Computed values

r2SCAN+rVV10 on rescaled rev-vdW-DF2 geometries gives I substituting for one Si atom at a depth of 2.8 Å in Si/Ti-terminated C54-TiSi2(131) (axes a < b < c) (remark: the same calculation in rev-vdW-DF2 missed its lab check on pure metals) an energy to replace one silicon atom with iodine, referred to gaseous HI less half a molecule of H2 and to solid silicon of 2.44 eV and a ΔE_seg (this site minus the equivalent site at 4.6 Å depth) of 0.09 eV.